| crystal | space group | case | theory | remark | result |
|---|---|---|---|---|---|
| monoclinic HfO2 | P21/c | Lu_Hf-Sc_Hf associate, q = -1, S = 1/2, approximately C1 symmetry | DD-PBE0 on HSE06 geometries | this charge is never the stable one | net spin on all the Hf atoms -0.01 electrons; net spin on all the Lu atoms 0.00 electrons; net spin on all the O atoms 1.03 electrons; net spin on all the Sc atoms -0.01 electrons |
| N diffusion along the Rh(111)/Ti(0001) coincidence interface | - | 16:13 lattice match, 13.9° rotation, strains of 1.6% and 1.6% in Ti | r2SCAN meta-GGA | this method missed its lab check; an idealized interface; the defect probably lies lower away from the interface; a lower state lies just beyond the searched zone | energy of the interstitial N above the most stable state of N there 0.00 eV |
| dissociation of Si3H8* into SiH3SiH2SiH2* and H* on the Si-terminated C54 TiSi2(111) surface precovered with 5.9 I atoms/nm² | - | periodic surface cell of 1.36 square nanometres | r²SCAN+rVV10//rev-vdW-DF2 | the same calculation in rev-vdW-DF2 missed its lab check on clean surfaces' barriers; the layer has a lower arrangement that the search missed; the layer rearranges into a higher form than its reference, and a lower one may exist; any barrier to entering the layer is left out | energy of the transition state relative to the gas-phase reactant 0.20 eV |
| Ga-Zn-O in the amorphous phase (Ga:Zn at. ratio 1:2) | - | O atom (bonded to 3 Ga; 2.64 Å from the defect) at an O vacancy holding one H (charge +1; as H on metal; the missing O was bonded to 1 Ga and 2 Zn; nearest metals Ga at 1.7 Å, Zn at 1.9 Å, Zn at 3.3 Å, Zn at 3.3 Å and Ga at 3.3 Å) | r2SCAN meta-GGA | such values missed their lab check; a learned potential made the glass | quadrupole coupling C_Q of ¹⁷O 5.95 MHz; field-gradient asymmetry η 0.23 |
| bilayer of α-In2Se3-type Al2Se3 (fourfold side down) sliding from AbBcA BaAcB to AbBcA CbBaC stacking | - | stacking written from the bottom layer up, anion sites capitalized | rev-vdW-DF2 | not checked against measurements; rough, as the gap is nearly or fully closed; sensitive to the choice of valence shells | interlayer binding energy (in AbBcA BaAcB stacking) 16.94 meV/Å²; peak interlayer shear stress (out of AbBcA BaAcB stacking) 284 MPa |
| α-Ga2O3 | - | point defect Se_O | HSE06 hybrid DFT | - | distance from the Se atom to its nearest neighbour, O (charge +6) 1.69 Å; displacement of the Se atom from the lattice site (charge +6) 1.23 Å; distance from the Se atom to its nearest neighbour, O (charge +5) 1.69 Å; displacement of the Se atom from the lattice site (charge +5) 1.36 Å; distance from the Se atom to its nearest neighbour, O (charge +4) 1.75 Å; displacement of the Se atom from the lattice site (charge +4) 1.32 Å |
| VSi2 | P6222 | F_i migration, parallel to [001] (fastest direction), F2 pressure of 1 bar, dilute-solution approximation, ignoring compound precipitation | r²SCAN + harmonic transition-state theory | not checked against measurements; reaching this path from the most stable site may cost more | log10 of the permeability in atoms/(m s) (100 °C) -8.6; log10 of the permeability in atoms/(m s) (400 °C) 3.4; log10 of the permeability in atoms/(m s) (800 °C) 8.9 |
| all-amorphous HfO2-on-InGaZn4O7 stack | - | O atom (bonded to 3 Hf at 2.08 to 2.10 Å; 5.4 Å into the amorphous HfO2 from the interface) in a stack | r²SCAN ΔSCF on HSE06 geometries | atoms' shifts narrowly missed their lab check; one small model of the interface | core-level O 1s binding-energy shift (relative to the mean line inside the amorphous HfO2) 0.10 eV |